Simulation summary

According to r²SCAN, orthorhombic CaAuLi (space group Imm2, #44) (at the lattice parameters of CaAuAg) has a min. optical phonon freq. at Γ (imag. as negative) of 47.25 cm⁻¹.

According to PET-MAD-S 1.6 (machine-learned potential), In2Al2PAs3 (space group P3m1) (+2.4% biaxial strain in the (10-10) plane, other dimensions held) has a min. optical phonon freq. at Γ (imag. as negative) of 45.52 cm⁻¹.

According to r²SCAN, tetragonal Sc3ZnAl2 (space group P4/mmm, #123) (+3% biaxial strain parallel to (110), zero out-of-plane strain) has a min. optical phonon freq. at Γ (imag. as negative) of 108.0 cm⁻¹.

According to PBEsol, tetragonal Li2HgSiSe4 (space group I-42m, #121) has a min. optical phonon freq. at Γ (imag. as negative) of 39.08 cm⁻¹, a mean electronic dielectric constant ε∞ of 6.960, a lattice thermal conductivity (κxx + κyy + κzz)/3 at room temperature of 2.038 W/mK, a lattice contribution to the thermal conductivity normal to the c axis at room temperature of 2.250 W/mK, a Tr(κL)/3 at room temperature with zero isotopic mass variance of 2.065 W/mK and a long-wavelength refractive index n∞ averaged over polarisation directions of 2.638.